Simulation summary

rutile TiO2 (P4_2/mnm), Ga–H defect pair (Ga_Ti–H_i) by HSE (remark: sensitive to the host's soft mode) -> association energy ((Ga_Ti–H_i)⁰ from Ga_Ti⁻ + H_i⁺, energy cost of separating the pair) 0.11 eV, association energy ((Ga_Ti–H_i)⁻ from Ga_Ti⁻ + H_i⁰, energy cost of separating the pair) 0.12 eV
Si-I, As–Si defect pair (As_Si–Si_i) by HSE (remark: As_Si–Si_i(0) has rearranged away from the named sites) -> association energy ((As_Si–Si_i)⁰ from As_Si⁺ + Si_i⁻, energy cost of separating the pair) 0.97 eV
HfO2 (Pca21), La on Hf's site next to Sc on Hf's site by r²SCAN (remark: the host may rearrange around La_Hf–Sc_Hf(+1); the host may rearrange around La_Hf(+1)) -> association energy ((La_Hf–Sc_Hf)⁺ from La_Hf⁺ + Sc_Hf⁰, energy cost of separating the pair) 0.60 eV
zincblende ZnTe, N–P defect pair (N_Te–P_Te) by HSE (remark: the host may rearrange around N_Te–P_Te(+2)) -> association energy ((N_Te–P_Te)²⁺ from N_Te⁻ + P_Te⁻ + 4 h⁺, energy cost of separating the pair) 1.04 eV
wurtzite GaN, As–Sn defect pair (As_N–Sn_Ga) by r²SCAN -> association energy ((As_N–Sn_Ga)⁺ from As_N⁰ + Sn_Ga⁺, energy cost of separating the pair) -0.14 eV
4H-SiC, Mg–vacancy defect pair (Mg_Si–V_Si) by HSE (remark: Mg_Si–v_Si(0) can rearrange into a lower defect; Mg_Si–v_Si can rearrange into a lower defect; v_Si can rearrange into a lower defect) -> association energy ((Mg_Si–V_Si)⁰ from Mg_Si⁰ + V_Si⁰, energy cost of separating the pair) 1.21 eV
sapphire (Al2O3), Si–Si defect pair (Si_Al–Si_Al) by PBE0 -> association energy ((Si_Al–Si_Al)²⁺ from Si_Al⁺ + Si_Al⁺, energy cost of separating the pair) -0.44 eV, association energy ((Si_Al–Si_Al)²⁻ from Si_Al⁻ + Si_Al⁻, energy cost of separating the pair) 2.04 eV
tetragonal SnO, F–vacancy defect pair (F_O–V_O) by HSE -> association energy (Fermi level at the valence band maximum, energy cost of separating the pair) -0.17 eV, association energy (Fermi level in the middle of the gap, energy cost of separating the pair) -0.01 eV, association energy (Fermi level at the conduction band minimum, energy cost of separating the pair) -0.01 eV, association energy (neutral defects, energy cost of separating the pair) -0.01 eV
sinoite (Si2N2O), O–O defect pair (O_N–O_N) by HSE (remark: the host may rearrange around O_N–O_N(0)) -> association energy (Fermi level in the middle of the gap, energy cost of separating the pair) -0.53 eV, association energy (neutral defects, energy cost of separating the pair) 2.20 eV
zircon-type HfSiO4, Al–N defect pair (Al_Si–N_O) by HSE (remark: Al_Si–N_O(+6) has rearranged away from the named sites; Al_Si–N_O(+6) may not be converged; N_O(+5) may not be converged; the host may rearrange around N_O(+5)) -> association energy ((Al_Si–N_O)⁶⁺ from Al_Si⁺ + N_O⁵⁺, energy cost of separating the pair) 4.51 eV
bixbyite In2O3 (Ia-3), Hf–O defect pair (Hf_In–O_i) by r²SCAN -> association energy ((Hf_In–O_i)²⁺ from Hf_In⁺ + O_i⁺, energy cost of separating the pair) -0.01 eV, association energy ((Hf_In–O_i)⁺ from Hf_In⁺ + O_i⁰, energy cost of separating the pair) 0.63 eV, association energy ((Hf_In–O_i)⁻ from Hf_In⁺ + O_i²⁻, energy cost of separating the pair) 1.43 eV
quartz (SiO2) (P3_221), Ga–H defect pair (Ga_Si–H_i) by HSE -> association energy ((Ga_Si–H_i)⁺ from Ga_Si⁰ + H_i⁺, energy cost of separating the pair) 0.72 eV, association energy ((Ga_Si–H_i)⁰ from Ga_Si⁻ + H_i⁺, energy cost of separating the pair) 1.89 eV, association energy ((Ga_Si–H_i)²⁻ from Ga_Si⁻ + H_i⁻, energy cost of separating the pair) -0.94 eV